VMoSi4C6 in No. 156
functional: PET-OMat-S (machine-learned potential)
volume: 11.1 Å³/atom

KLuO2 in No. 194
functional: PBEsol
volume: 15.0 Å³/atom

In2BiSb in No. 115
functional: HISS
volume: 35.9 Å³/atom

Hg2Al in No. 11
functional: PET-OMAD-S (machine-learned potential)
volume: 21.0 Å³/atom

Fe6Pt4NiPd in No. 139
functional: r2SCAN
volume: 13.5 Å³/atom

TiFePt2 in No. 69
functional: r2SCAN
volume: 14.4 Å³/atom

Sc2In2Ga3N7 in No. 160
functional: r2SCAN
volume: 10.9 Å³/atom

Sc5GaN6 in No. 10
functional: r2SCAN
volume: 11.2 Å³/atom

LiCaRuGa3 in No. 160, +1.5% biaxial strain in the (0001) plane
functional: PBEsol
volume: 17.6 Å³/atom

Zr3Ir2NiZnAl2 in No. 38
functional: HSE12s
volume: 16.6 Å³/atom

Sn3InO in No. 221, -2% biaxial strain in the (001) plane
functional: GAM
volume: 23.6 Å³/atom

CsLiZnO2 in P3m1
functional: PBEsol
volume: 14.4 Å³/atom

CdZn2O3 in P31m
functional: PET-OMAD-S (machine-learned potential)
volume: 13.1 Å³/atom

Zn2SnSe4 in No. 82
functional: OFR2
volume: 24.8 Å³/atom

Nb3Ru in No. 123
functional: LDA
volume: 16.1 Å³/atom

CrGe2 in No. 180
functional: B3LYP
volume: 14.1 Å³/atom